Simulation summary

Formula; Symmetry; Case; Method; Result
Pb3 S5 Sn2; C2/m; -; DFT (r2SCAN); "unit cell dimension a 13.21 Å; b-axis length 5.911 Å; c 9.347 Å; ρ_calc 6.550 g/cm³; mean nearest-neighbor separation 2.907 Å; β (conventional cell) 134.9 °"
ordered In0.5Al1.5O3; Cm; biaxially strained by +1% in the (001) plane, cell otherwise fixed; DFT-PBE; theoretical electronic band gap 3.0 eV
Sn2SiGeTe8; Pmmm; -; DFT-PBEsol; "ρ_calc 5.906 g/cm³; mean nearest-neighbor separation 2.773 Å; unit cell dimension a 4.278 Å; b-axis length 9.368 Å; c 9.533 Å; mean radius of the first coordination shell around the tellurium site 2.826 Å"
Pb4GeSn3; Cm; -; DFT-PBE; theoretical electronic band gap 0.0 eV
orthorhombic-I ZrO2; -; -; SevenNet-l3i5 (machine-learned potential); ΔE vs. fluorite phase -60.91 meV/atom
CuAu-ordered Ga2PAs; P-4m2; -0.8% biaxial strain in the (001) plane; GFN1-xTB (tight binding); volume 23 Å^3/atom
S4 V3; C2/m; -; DFT (r2SCAN); magnetic moment 0.3 Bohr magnetons per atom
MgCuZn4O6; P3m1; at 8 GPa; DFT-PBE; ΔV/V -5.424 %